DFT results

At the HSE06-D3(BJ)//r2SCAN+rVV10 level, the etch step *TiCl + *O + HF(g) + HF(g) → *TiCl-F + *O-H + HF(g) (HF splitting its H-F bond over TiCl and O, with a second HF as the proton's relay) on rutile TiO2(110) slab chlorinated to 2.6 terminal Cl and 2.6 bridging Cl per square nanometer (1.15 nm² surface cell) (remark: not checked against measurements; includes the strain of a crowded layer; no saddle was found; other bonds change too; sensitive to the slab's thickness; the barrier from the intact adsorbed state is unknown) shows an overall activation energy with desorption included, taken as the largest climb from any state to a later one of 0.60 eV.
According to PBEsol on r2SCAN+rVV10 geometries, a free-standing (100) film of 6 cation layers cut from polar orthorhombic (Pca21) Hf0.5Zr0.5O2 (polar axis c, Hf and Zr in alternate planes, 1×2 cell, bare, doped with 1 Sr for Hf and 1 O vacancy per 51 Å² cell, dopants in the second cation layer at the face with the lower vacuum level before doping) (remark: not checked against measurements; includes a lasting rearrangement of the host) has a doping reaction energy (reactant: rock-salt SrO, by-product: monoclinic HfO2) of 0.343 eV per Sr and a change in the vacuum-level step ΔE_vac due to doping (high-E_vac minus low-E_vac surface, labeled before doping) of 0.33 eV.
At the HSE06 level, Cl incorporated on the O sublattice in cubic CeO2 (Δμ_i = 0 for all elements, relative to the elemental phases) (remark: not checked against measurements) shows a ΔH_f (E_F = E_VBM + E_g/2) of 2.05 eV, a most stable charge state with the Fermi level at midgap of 1 e and an E_f(q = +1, E_F = E_VBM) of 0.24 eV.
According to ωB97M-V//ωB97X-D3(BJ), the formation of I⁺ and IrO2I by cleavage of the rearranged molecular ion IrO2I2⁺ in the gas phase (remark: not checked against measurements; includes a large, rough spin-orbit shift) has a dissociation energy at 0 K of 2.03 eV.
According to transition-state theory on rev-vdW-DF2//r2SCAN+rVV10, the reaction O-H* + SiH3Cl → O-SiH3* + HCl on OH-terminated amorphous SiO2 (4.1 OH nm⁻²) (10 Pa gas pressure, 1.45 nm² cell) (remark: this method missed its lab check on sticking probabilities; one patch of a glass that a learned potential made; the adsorbed and transition states count from slightly different forms of the surface; the reference surface relaxed to a lower form; the slab has a lower form) has a log10 of the site-normalized net reaction rate in s⁻¹ at 150 °C, with competing channels neglected of -6.6, a log10 of the site-normalized net reaction rate in s⁻¹ at 250 °C, with competing channels neglected of -5.3, a log10 of the site-normalized net reaction rate in s⁻¹ at 350 °C, with competing channels neglected of -4.4 and a log10 of the site-normalized net reaction rate in s⁻¹ at 450 °C, with competing channels neglected of -3.7.
According to optB88-vdW on rev-vdW-DF2 geometries, an ordered monolayer of the thiol C10H5F17S (R-SH → RS* + ½ H2, R = 1H,1H,2H,2H-perfluorodecyl) on Mo(110) (clean surface) (2.86 × 10¹⁴ molecules/cm², 1 per cell) (remark: not checked against measurements; noisy by about 0.05 eV) has a Φ_bare of 4.84 eV.
At the ωB97X-D3(BJ) level, the transition state of the gas-phase addition MoOCl4 + N2H4 → Mo(NH2NH)(OH)Cl4 (singlet path) shows a magnitude of ν_imag of 1665 cm^-1 and a Hirshfeld group charge Q of the atoms originating from the first reactant of -0.42 e.
At the RPBE on rescaled rev-vdW-DF2 geometries level, N diffusion into the Cu(100) surface (1.7 N atoms/nm², from the lowest-energy site within 2.15 Å below the surface to the lowest-energy site at a depth of 2.15–4.3 Å) shows an overall ΔE‡ (no ZPE correction) of 0.48 eV.
At the RPBE//rev-vdW-DF2 level, Mo((CH3)3CN)(N(CH3)2) adsorbed on Si-terminated Mo3Si(110) (remark: the same calculation in rev-vdW-DF2 missed its lab check) shows a formation energy taking Mo(s), CH4(g), NH3(g) and H2(g) as the reference states of 5.93 eV.
At the RPBE on r2SCAN+rVV10 geometries level, Co adatom on porous free-standing graphene lacking one six-atom ring, with 6 in-plane O atoms taking the place of the rim atoms (remark: not checked against measurements; assumes that the spin changes freely) shows an energy barrier for passing through the monolayer from the landing site of 1.08 eV.
At the HSE06 level, Ta incorporated on the Al sublattice in alpha-Al2O3 (ground-state configuration in each charge state) (remark: not checked against measurements) shows a defect relaxation volume for q = 0 of 10.7 Å³.
At the transition-state theory on r2SCAN+rVV10 level, the reaction N-H* + HfCl4 → N-HfCl3* + HCl at a full inhibitor layer of benzenethiol (bound by PhSH + NH2* → C6H5S* + NH3; 3.4 per nm²) on amorphous Si3N4 with 4.3 NH2 and 4.3 NH per nm² (1.16 nm² cell, gas at 10 Pa) (remark: not checked against measurements; its edge-sharing tetrahedra may be unusually reactive; one patch of a glass that a learned potential made; the slab has a lower form; with estimated vibrations) shows a log10 of the site-normalized net reaction rate in s⁻¹ at 150 °C, with competing channels neglected of -17.1, a log10 of the site-normalized net reaction rate in s⁻¹ at 250 °C, with competing channels neglected of -14.2 and a log10 of the site-normalized net reaction rate in s⁻¹ at 350 °C, with competing channels neglected of -12.2.
At the HSE06 level, W incorporated on the Zr sublattice in monoclinic ZrO2 (#14) (M_tot = 1 μ_B at q = +1, M_tot = 2 μ_B at q = 0) (remark: such values missed their lab check) shows a Franck–Condon shift d_FC in charge state +1, from the geometry of charge state 0 of 0.96 eV, a Huang-Rhys parameter for charge state +1, from the relaxed geometry of charge state 0 of 17, an effective harmonic phonon energy of the q = +1 potential energy curve in the +1/0 configuration coordinate diagram of 48 meV, a Franck–Condon shift d_FC in charge state 0, from the geometry of charge state +1 of 0.98 eV, a Huang-Rhys parameter for charge state 0, from the relaxed geometry of charge state +1 of 18 and an effective harmonic phonon energy of the q = 0 potential energy curve in the +1/0 configuration coordinate diagram of 47 meV.
According to r2SCAN, the γ-line for a rigid shift of 1/2[1-10] on the (111) plane of cubic BN (#216) (shuffle set, p = 2×10²⁰ cm⁻³) (remark: not checked against measurements) has a γ_us (normal and lateral relaxation) of 6972 mJ/m² and a fractional slip displacement at the energy maximum, with lateral as well as normal relaxation of 0.5.
At the r2SCAN level, an O atom (bonded to 2 In and 2 Zn at 1.94 to 2.17 Å) in amorphous In-Ga-Zn-O (In:Ga:Zn = 4:2:3) (pristine structure from quench run 2) (remark: such values missed their lab check; a learned potential made the glass) shows a ¹⁷O quadrupolar coupling constant C_Q of 3.66 MHz and an asymmetry parameter η of the electric field gradient tensor of 0.39.
At the r2SCAN level, an O atom (bonded to 1 In, 1 Ga and 2 Zn; 3.39 Å from the defect) at an O vacancy holding one H (charge +1; as H on metal; the missing O was bonded to 2 In and 2 Zn; nearest metals Zn at 1.8 Å, Zn at 1.9 Å, In at 2.2 Å, In at 2.6 Å and Ga at 3.4 Å) in amorphous In-Ga-Zn oxide (In:Ga:Zn = 2:1:2) (remark: such values missed their lab check; a learned potential made the glass) shows a ¹⁷O quadrupolar coupling constant C_Q of 1.40 MHz and an asymmetry parameter η of the electric field gradient tensor of 0.64.
At the RPBE//rev-vdW-DF2 level, the reaction SiBr4* → SiBr3* + Br* on Si-terminated C49-TiSi2(021) (axes a < c < b) shows a transition-state energy referenced to the vapour-phase reactant of 0.74 eV.
At the r2SCAN-D4//ωB97X-D3(BJ) level, the gas-phase dissociative electron attachment e⁻ + n-C4H10 → nBu + H⁻ (parent molecule: butane) (remark: not checked against measurements) shows a thermodynamic energy threshold E_thr at 0 K of 3.38 eV.
At the r2SCAN level, a Ga atom (bonded to 4 O and 1 H; to 5 O without the defect; 1.86 Å from the defect) at an O vacancy holding one H (charge -1; as H on metal; the missing O was bonded to 4 Ga; nearest metals Ga at 1.9 Å, Ga at 2.1 Å, Ga at 2.2 Å, Ga at 2.3 Å and Ga at 3.2 Å) in amorphous Ga2O3 (a-Ga2O3) (remark: such values missed their lab check; a learned potential made the glass; metals trap two of the electrons, and in HSE06 such forms are almost never as stable as charge +1; the sign means little, as η is near 1) shows a gallium-71 quadrupolar coupling C_Q of 7.8 MHz and an asymmetry parameter η of the electric field gradient tensor of 0.95.
At the r2SCAN + Landauer transport level, Ru-site Al in the asymmetrical (1 -4 1)/(-11 -4 5) GB (Σ27, 35.4°) of RuAl with the CsCl structure (lowest-energy configuration found, 7.06 antisites/nm²) (remark: this method missed its lab check on pure metals' clean boundaries; a lower structure may exist; may depend on the cell's size; may not be converged) shows a specific resistance (resistance × area) of 2.86 fΩ m², a mean probability of electron backscattering into the (1 -4 1) grain for incidence from that grain of 78.8 %, a mean probability of electron backscattering into the (-11 -4 5) grain for incidence from that grain of 79.6 % and a Landauer conductance per unit area of 0.2773 ×10¹⁵ S/m².
At the r2SCAN+rVV10 level, the reaction N2(g) → N2* (addition to dangling bonds; one N atom bonds to each site) at an atom of a step's edge and a top atom bonded to it (bare C and bare Si) on stepped (0001) surface of 4H-SiC (bilayer step height), all other surface sites capped by H (2.62 nm² surface cell) shows a TS distance between the N and C atoms that become bonded of 1.85 Å, a TS distance between the N and Si atoms that become bonded of 1.87 Å and a lower limit of the transition-state imaginary frequency of 190 cm^-1.
At the LDA level, polar orthorhombic ZrO2 (space group 29) with a cation-site Ti fraction of 12.5% ((111) film, +2% biaxial strain, Zr28Ti4O64 SQS cell, single domain, axis 1 = long axis, axis 3 ∥ P (fluorite reference)) (remark: not checked against measurements) shows a piezoelectric constant e33 of -3.10 C/m², a piezoelectric constant e31 of -4.68 C/m², a piezoelectric constant e32 of -3.59 C/m², a piezoelectric constant e15 of -0.75 C/m² and a piezoelectric constant e24 of 0.76 C/m².
At the r2SCAN + defect scattering theory level, Zn incorporated on the Si sublattice in orthorhombic NiSi (#62) (remark: not checked against measurements) shows an isotropic average of the dilute-limit defect resistivity per at.% of 3.52 μΩ cm per at.%, a specific residual resistivity along the a axis (dilute limit) of 2.67 μΩ cm per at.%, a dilute-limit defect resistivity per at.% for current along b of 3.76 μΩ cm per at.% and a specific residual resistivity along the c axis (dilute limit) of 4.12 μΩ cm per at.%.
According to B2GP-PLYP-D3(BJ)//ωB97X-D3(BJ), the gas-phase dissociative ionization e⁻ + SiMe3(SMe) → SiMe3⁺ + SMe + 2 e⁻ (remark: not checked against measurements) has a thermodynamic energy threshold E_thr at 0 K of 9.97 eV.